Simulation summary

According to r2SCAN, La4As2O4S5 in P1 has a static dielectric constant of 18.
At the r2SCAN level, Tl2CaO4 in Cmcm (remark: has imaginary modes) shows an ε_∞ of 6.01, a refractive index n of 2.45, a linear birefringence of 0.040, a below-gap reflectance of 0.177, an α_e of 14.5 Å³ per formula unit and a highest longitudinal-optic (LO) polar mode frequency of 569 cm-1.
At the r2SCAN level, Nd4MgIr in F-43m, #216 shows a superconducting gap Δ neglecting 4f magnetic moments of 0.12 meV, a superconducting penetration depth λ_L (4f moments omitted) of 140 nm, a ξ (no 4f moments) of 230 nm, an electronic heat capacity coefficient renormalised by electron-phonon coupling of 19 mJ/(K² mol of formula units), a sum of the spin-up and spin-down DOS at the Fermi energy of 0.86 per eV per atom and a plasma energy ħω_p of 1.8 eV.
According to r2SCAN, YCuSb2 in P4/nmm, #129 has a ħω_ph at 50% of cumulative ρ(77 K) of 12 meV.
At the r2SCAN level, Y2(CN2)3 in C2/m shows a phonon cut-off frequency ν_max of 2264 cm-1, a highest LO phonon frequency at Γ of 2261 cm-1, a mean phonon frequency of 590 cm-1, a Θ_D from the first moment of the phonon DOS of 1131 K, a max. phononic bandgap width of 673 cm-1 and a phonon zero-point energy E_ZP of 109.6 meV per atom.
At the r2SCAN level, quartz (SiO2) in P3221, #154 shows a maximum thickness-shear electromechanical coupling coefficient k² of 1.9 %, a highest transverse thin-film piezoelectric coefficient e_31,f of 0.19 C m⁻² and an energy harvesting figure of merit in the optimum orientation of 0.9 GPa.
According to r²SCAN + spin-orbit coupling, Rb2U2O7 in P21/c, #14 has an intrinsic charge-carrier density (n_i, 900 K) of 3.2e+16 per cm³.
At the r2SCAN level, HfVGe in P4/nmm, #129 shows a phonon cut-off frequency ν_max of 315 cm-1, a mean phonon frequency of 193 cm-1, a Θ_D from the first moment of the phonon DOS of 371 K, a max. phononic bandgap width of 0 cm-1, a phonon zero-point energy E_ZP of 36.0 meV per atom and a specific heat at constant volume at 298 K of 0.229 J g⁻¹ K⁻¹.
According to r²SCAN+U+rVV10, V3O7 in Pmmn (at 600 K) has an ω at 50% κ_ph accumulation (100 nm grains) of 92 cm-1 and an ω at 90% κ_ph accumulation (100 nm grains) of 500 cm-1.
According to r2SCAN, PbFCl-type LaSF (at a temperature of 300 K) has a heat-carrier mean free path (median) of 20 nm, a median group velocity of heat-carrying phonons of 2.6 km s⁻¹ and a median lifetime of the phonons responsible for heat conduction of 6.9 ps.
According to r2SCAN, AgPdSn2F11 in C2/m (remark: has imaginary modes; without LO-TO splitting) has a highest-frequency Γ mode without LO–TO splitting of 614 cm-1.
At the HSE06 + spin-orbit coupling level, holes in MgZnSn2As4 in I-4 shows an absolute Seebeck coefficient S(T = 600 K) at doping level N = 1e+18 cm⁻³ of 563 μV/K, an absolute Seebeck coefficient S(T = 600 K) at doping level N = 1e+19 cm⁻³ of 367 μV/K, an absolute Seebeck coefficient S(T = 600 K) at doping level N = 1e+20 cm⁻³ of 190 μV/K and an absolute Seebeck coefficient S(T = 600 K) at doping level N = 1e+21 cm⁻³ of 78 μV/K.